Task: estimate the rev-vdW-DF2 result for Hf(OtBu)4 adsorbed on bare β-Mo2N(001) (coverage 0.69 per nm², intact) (remark: the surface is metastable, as it has a lower form).
Answer: minimum O-Mo distance between adsorbate O and surface Mo 2.20 Å

Task: estimate the rev-vdW-DF2 result for cyclo[CH(O)CHCHCHCH] adsorbed on Mo(321).
Answer: nearest surface Mo distance from adsorbate O 2.09 Å, nearest surface Mo distance from adsorbate C 2.22 Å, intra-adsorbate O–C bond length 1.47 Å and length of the longest C-C bond within the adsorbed species 1.59 Å